Calculated properties

| Compound | Symmetry | Case | Method | Mean isomer shift against Ru metal [mm/s] |
|---|---|---|---|---|
| Sc4Ru3Au | P4/mmm | 99Ru Mössbauer spectrum | r2SCAN | -0.13 |
| Ru<sub>5</sub>Sc<sub>4</sub>W | P4/mmm | 99Ru Mössbauer effect | r2SCAN | -0.09 |